Computed values

crystal & symmetry & method & result \\
\hline
AlSn$_3$Cu$_2$ & Fmm2, orthorhombic & r²SCAN & average distance from Sn to its 15 nearest neighbors 3.203 Å \\
FeCoSn$_2$Si$_2$ & C2, monoclinic & GGA-PBEsol & average distance from Sn to its 15 nearest neighbors 2.949 Å; average distance from Si to its 15 nearest neighbors 2.937 Å \\